Calculated properties

r2SCAN run on AgNO3 in R3c finished: hole eff. mass (ab plane) = 3.3 m_e, mh* along c = 40 m_e
r²SCAN+rVV10 run on Au2SiS3 in Pnnm finished: hole eff. mass (a direction) = 0.56 m_e, mh* along c = 0.68 m_e, hole effective mass along the b axis = 1.7 m_e
r²SCAN+rVV10 run on C18H8F6N2 in P21/c finished: mh* at 3° from [101] = 0.64 m_e, mh* at 11° from [10−1] = 6.1 m_e
r²SCAN+rVV10 run on CsCaTmCl6 in P312 finished: hole eff. mass (ab plane) = 7.8 m_e, mh* along c = 11 m_e
r²SCAN+U run on NH4NiGa2(PO4)3·2H2O in C2/c finished: effective hole mass along a direction 9° from the a axis = 3.1 m_e, hole effective mass along the b axis = 7.1 m_e, hole effective mass mh* at 9° from the (001) normal = 18 m_e
r²SCAN+rVV10 run on CsTlSiSeS2 in C2/m finished: hole effective mass along the b axis = 0.55 m_e, effective hole mass along a direction tilted 7° from the c axis = 5.2 m_e, hole effective mass mh* at 7° from the (100) normal = 7.0 m_e
r²SCAN+rVV10 run on AgGaIBr3 in P1 finished: mh* at 11° from [1−10] = 1.0 m_e, mh* at 19° from [111] = 2.6 m_e, mh* at 8° from [11−1] = 6.2 m_e
r²SCAN+rVV10 run on C15H16N2OS in P21 finished: hole effective mass along the b axis = 17 m_e, effective hole mass along a direction tilted 6° from the c axis = 19 m_e, hole effective mass mh* at 6° from the (100) normal = 48 m_e
r²SCAN+U run on MgNiMnO(PO4)2 in Pnma finished: hole effective mass along the b axis = 4.8 m_e, hole eff. mass (a direction) = 34 m_e
r²SCAN+rVV10 run on C8H10N16O5 in C2/c finished: hole eff. mass (a direction) = 5.1 m_e, hole effective mass along the b axis = 19 m_e
r²SCAN+rVV10 run on Cs3Cd2SnCl9 in P-3m1 finished: hole eff. mass (ab plane) = 0.71 m_e, mh* along c = 1.0 m_e
r²SCAN+rVV10 run on NbIBrCl2 in Immm finished: hole eff. mass (a direction) = 2.9 m_e, mh* along c = 22 m_e